First-principles data

Bi2PbS4 in R-3m, no. 166; r2SCAN+rVV10; ρ 6.84 g/cm3; energy relative to competing phases 27 meV per atom; atomization energy per atom 3.42 eV/atom [experiment: Bi2PbS4 (galenobismutite, Pnma): density = 7.04 g/cm³]